the reaction RuO3* → RuO2* + O* on Ru(0001)
functional: RPBE//rev-vdW-DF2
remark: this method puts whole depositions too far uphill
reaction energy with each species adsorbed separately: -0.40 eV

the reaction cyclo[C(CH2CH3)CH2CH2CH2CH2]* → cyclo[C(CH2CH3)CH2CH2CH2CH]* + H* on Mo(110)
functional: r2SCAN+rVV10//rev-vdW-DF2
remark: not checked against measurements
reaction energy with each species adsorbed separately: -0.91 eV